Calculated properties

Task: estimate the result of a mean-field microkinetic model on RPBE//rev-vdW-DF2 (worse than guessing on published processes) for Mo(110) surface under thermal ALD of Mo with Mo(C$_6$H$_6$)$_2$, NH$_3$ and H$_2$ supplied in turn (doses: 10 Pa for 2 s then 100 Pa for 10 s then 100 Pa for 10 s, with 5 s purges) (remark: this model missed its lab check; the model has no sink for the precursor's carbon, so any that stays limits growth; self-limited growth, with solid Mo2C favoured; growth that counts as self-limited may still rise with the dose).
Answer: net areal density of Mo atoms added per cycle at 200 °C 2.9 atoms/nm²

Task: estimate the result of a mean-field microkinetic model on r2SCAN+rVV10//rev-vdW-DF2 (worse than guessing on published processes) for thermal ALD of MoSi2 on Si-terminated hexagonal MoSi2(10-11) from Mo((CH3)3CN)2(N(CH3)2)2, then SiH3N(CH3)2 (doses: 10 Pa for 2 s then 100 Pa for 10 s, with 5 s purges) (remark: this model missed its lab check; growth from the precursor alone may be false; the model has no sink for the precursor's carbon, so any that stays limits growth; saturation is unsure, as dense layers rebuild the surface; no growth of MoSi2, with solid Si3N4 favoured; that may be false, as this functional puts deposition too far uphill).
Answer: net areal density of Mo atoms added per cycle at 100 °C 0.00 atoms/nm², net areal density of Si atoms added per cycle at 100 °C 0.00 atoms/nm², net areal density of Mo atoms added per cycle at 200 °C 0.0084 atoms/nm² and net areal density of Si atoms added per cycle at 200 °C 0.017 atoms/nm²

Task: estimate the result of a mean-field microkinetic model on optB88-vdW//rev-vdW-DF2 (worse than guessing on published processes) for Mo$_5$Si$_3$ thermal ALD with alternating MoBr$_4$ and Si$_3$H$_8$ pulses, MoBr$_4$ first, on Si-terminated Mo$_5$Si$_3$(110) (doses: 10 Pa for 2 s then 100 Pa for 10 s, with 5 s purges) (remark: this model missed its lab check; growth from the precursor alone may be false; some by-products' volatility is assumed; no growth of Mo5Si3; that may be false, as this functional puts deposition too far uphill).
Answer: net areal density of Mo atoms added per cycle at 100 °C 0.00 atoms/nm², net areal density of Si atoms added per cycle at 100 °C 0.00 atoms/nm², net areal density of Mo atoms added per cycle at 200 °C 0.00 atoms/nm², net areal density of Si atoms added per cycle at 200 °C 0.00 atoms/nm², net areal density of Mo atoms added per cycle at 300 °C 0.00 atoms/nm² and net areal density of Si atoms added per cycle at 300 °C 0.00 atoms/nm²